First-principles data

MgZn7Se8 (F-43m), Bi on Mg's site, an ordered alloy by HSE → distance from the Bi atom to its nearest neighbour, Se (charge +1) 2.75 Å, displacement of the Bi atom from the lattice site (charge +1) 0.06 Å, distance from the Bi atom to its nearest neighbour, Se (charge 0) 2.77 Å, displacement of the Bi atom from the lattice site (charge 0) 0.79 Å
2H-molybdenum diselenide, point defect Bi_{Mo} by HSE → distance from the Bi atom to its nearest neighbour, Se (charge -2) 2.75 Å, displacement of the Bi atom from the lattice site (charge -2) 0.16 Å